formula  space group  case  functional  remark  result
Mo3SnS7Se  P3m1  -  GFN1-xTB (tight binding)  doubtful: it relaxed to a cell whose proportions differ from the given one's by over 8%  calculated band-gap energy 0.39 eV
AgAlSe2  P3m1, no. 156  under uniaxial strain of -1.5% in the [1-100] direction  DFT-PBEsol  -  lowest zone-center optical phonon frequency (negative if imaginary) 50.24 cm^-1